Computed values

Q: What does PBEsol give for the band of the wag of SiH2 bonded to C and Cl (one mode per cell) at the reacting site after the step SiH2Cl2(g) → SiH2Cl* + Cl* (at the two atoms of one dimer (bare Si and bare C)) on Si(001)-(2×1) surface terminated with hydrogen except at the reaction site (cell area 2.4 nm²) (remark: not checked against measurements; the product may have lower forms)?
A: The IR intensity per cell with the field normal to the surface is 55 km/mol.

Q: What does rev-vdW-DF2 give for the band of the antisymmetric Si-H stretch of SiH3 bonded to Si (one mode per cell) at the reacting site after the step Si2H6(g) → Si2H5* + H* (at two bonded surface atoms (bare Ge and bare Ge)) on otherwise hydrogen-covered germanium (110) face (cell area 1.4 nm²) (remark: not checked against measurements; the product may have lower forms)?
A: The IR intensity per cell with the field normal to the surface is 1.1 km/mol.

Q: What does PBEsol give for the band of the rock of NH2 bonded to Al (mixed with the wag of NH2 bonded to Al; the lower in wavenumber of 2 such; 4 modes per cell) at the reacting site after the step N-H* + HfCl4 → N-HfCl3* + HCl on AlN(10-10), with one NH2 on each top Al and one H on each top N (0.9 nm² cell) (remark: not checked against measurements; the product may have lower forms; less sure, as it couples to atoms that were held; rough, from few k-points)?
A: The total in-plane IR intensity per cell (both components added) is 410 km/mol.

Q: What does PBEsol give for the band of the Si-O stretch of OH bonded to Si (the lower in wavenumber of 2 such; one mode per cell) at the reacting site after the step O-SiH2I* + H2O → O-SiH2(OH)* + HI (earlier: SiH2I2 binds at O-H and loses I as HI) on α-cristobalite SiO2(101) with 4.9 single silanols per nm² (1.6 nm² cell) (remark: not checked against measurements; the product may have lower forms; rough, from few k-points)?
A: The total in-plane IR intensity per cell (both components added) is 34 km/mol.

Q: What does PBEsol give for the band of the O-H stretch of OH bonded to two Hf (one mode per cell) at the reacting site after the step OH* + CF3COOH → O2CCF3* + H2O on hydroxylated m-HfO$_2$($\bar{1}$11) (2.3 terminal OH and 2.3 μ-OH per nm²) (cell area 1.3 nm²) (remark: not checked against measurements; the product may have lower forms)?
A: The IR intensity per cell with the field normal to the surface is 21 km/mol.

Q: What does r2SCAN+rVV10 give for the band of the N-C stretch of CH2 bonded to C and N (mixed with the N-C stretch of CH3 bonded to N; rock of CH3 bonded to C; 2 modes per cell) at the reacting site after the step N-H* + Hf(NEtMe)4 → N-Hf(NEtMe)3* + HNEtMe on β-Si3N4(0001) with 6.0 NH2 and 6.0 NH per nm² (1.5 nm² cell) (remark: not checked against measurements; the product may have lower forms)?
A: The IR intensity per cell with the field normal to the surface is 11 km/mol.

Q: What does PBEsol give for the band of the symmetric Si-C stretch of CH3 bonded to Si (mixed with the motion of the slab's own bonds; one mode per cell) at the reacting site after the step SiMe3(NMe2) → SiMe3* + NMe2* on pristine (0001) facet of alpha-Al$_2$O$_3$ (cell area 1.4 nm²) (remark: not checked against measurements; the product may have lower forms)?
A: The IR intensity per cell with the field normal to the surface is 3.6 km/mol.

Task: estimate the r2SCAN+rVV10 result for the band of the in-plane vibration of H bonded to three Ru (the higher in wavenumber of 2 such; one mode per cell) at the reacting site before the step Et* + H* → C2H6 (earlier: C2H6 dissociates at a bond to H) on bare ruthenium (0001) substrate (cell area 1.0 nm²) (remark: not checked against measurements).
Answer: IR intensity per cell with the field normal to the surface 0.0 km/mol

Q: What does r2SCAN+rVV10 give for the band of the bend of SiH bonded to three C (mixed with the motion of the slab's own bonds; skeletal bend at C bonded to four Si; the 2nd highest in wavenumber of 3 such; 8 modes per cell) at the reacting site after the step SiH4(g) → SiH3* + H* (at two bonded surface atoms (bare Si and bare C)) on otherwise H-covered 4H-SiC(11-20) (1.1 nm² cell) (remark: not checked against measurements; the product may have lower forms; less sure, as it couples to atoms that were held)?
A: The IR intensity per cell with the field normal to the surface is 22 km/mol.